{"compound": "Li2MnO2F", "space_group": "P-1", "method": "r²SCAN+U", "hole eff. mass (16° from bc-plane normal) [mₑ]": 1.9, "effective hole mass along a direction 16 degrees from the crystallographic b axis [mₑ]": 11}
{"compound": "C12H26N2O10", "space_group": "#2", "method": "r²SCAN+rVV10", "bulk modulus B [GPa]": 21}
{"compound": "CrYSb3", "space_group": "#57", "method": "r²SCAN", "maximum sphere-projected spin moment [Bohr magnetons]": 3.15, "energy difference E_non-AM − EAM between the most stable non-altermagnetic and altermagnetic orders [meV per magnetic atom]": -65}
{"compound": "Mn4Rb3F12", "space_group": "#229", "method": "r²SCAN+U", "electronic DOS at the Fermi energy [per eV per atom]": 0.15}
{"compound": "ScLaP", "space_group": "#129", "method": "r²SCAN", "unscreened intraband plasma energy [eV]": 2.23, "smallest eigenvalue of the unscreened plasma frequency tensor [eV]": 1.92, "position of the lowest plasmon resonance [eV]": 14.29, "opaque-surface solar absorptance α_sol [%]": 56, "light transmittance τv of a 10 nm layer [%]": 41, "bandwidth of hyperbolic dispersion [eV]": 0.00}
{"compound": "Ba6Sr2Ca", "space_group": "P21/m", "method": "r²SCAN", "fractional change in magnetic moment per fractional change in volume": -0.11, "bulk modulus of elasticity [GPa]": 9.9}
{"compound": "PdSr2H6", "space_group": "#139", "method": "r²SCAN", "partial DOS of Sr 4d states at EF per eV and Sr atom": 0.082, "partial DOS of Pd 4d states at EF per eV and Pd atom": 0.19, "partial DOS of H 1s states at EF per eV and H atom": 0.033}
{"compound": "PbBOF3", "space_group": "#14", "method": "r²SCAN shifted to the HSE06 gap+SOC", "principal index of refraction at λ = 589 nm with vibration direction 5° from c": 1.79, "refractive index nb at 589 nm": 1.80, "refractive index at 589 nm nearly normal to the bc plane": 1.82}